Simulation summary

| Crystal | Space group | Case | Method | Result |
|---|---|---|---|---|
| SrTi₂HfO₆ | R32 | under an applied pressure of 1.5 GPa | GGA-PBE | volumetric strain -1.051 % |
| VRuSi | F-43m | - | GGA-PBE | cell volume per atom 15.6 A^3/atom |